| crystal | symmetry | case | theory | result |
|---|---|---|---|---|
| Cu3Zn2Al5 | Cm | +2.4% uniaxial strain along [001], other dimensions held | PET-OMAD-S (machine-learned potential) | strain energy E$_{s}$ 3.198 meV per atom; uniaxial stress (+ tensile, − compressive) 2.805 GPa |
| 1T-HfSe2 | P-3m1 | -1% biaxial strain in the (0001) plane | r²SCAN+rVV10 | strain energy E$_{s}$ 2.523 meV per atom; mean in-plane stress (negative in compression) -1.557 GPa |
| WMoN$_{2}$ | P3m1 | +0.75% [0001] uniaxial strain | MACE-MPA-0 (machine-learned potential) | strain energy E$_{s}$ 0.556 meV per atom; uniaxial stress (+ tensile, − compressive) 2.003 GPa |
| Pt$_{3}$Te$_{2}$ | - | two-dimensional crystal, isotropic in-plane strain of +2% | PBE | strain energy E$_{s}$ 12.93 meV per atom; mean in-plane 2D stress (positive = tensile) 3.664 N/m |
| Li$_{3}$CuO$_{3}$ | P4$_{2}$/mnm | under biaxial strain of -1.5% in the (001) plane | PET-OMat-S+D3(BJ) (machine-learned potential) | strain energy E$_{s}$ 1.383 meV per atom; mean in-plane stress (negative in compression) -1.505 GPa |
| Si$_{3}$Ge$_{2}$Sn | P3m1 | [1$\bar{1}$00] axis strained by +2.25%, remaining dimensions unchanged | PET-MAD-S 1.6 (machine-learned potential) | strain energy E$_{s}$ 4.341 meV per atom; uniaxial stress (+ tensile, − compressive) 2.677 GPa |
| Sn$_{2}$Si$_{3}$ | Cm | under biaxial strain of -1% in the (001) plane | SevenNet-0 (machine-learned potential) | strain energy E$_{s}$ 1.179 meV per atom; mean in-plane stress (negative in compression) -0.719 GPa |
| Ba$_{2}$SrTi$_{3}$O$_{9}$ | Pm | +1.6% equibiaxial strain in (001), other strain components zero | PBE | strain energy E$_{s}$ 4.970 meV per atom; mean in-plane stress (negative in compression) 3.929 GPa |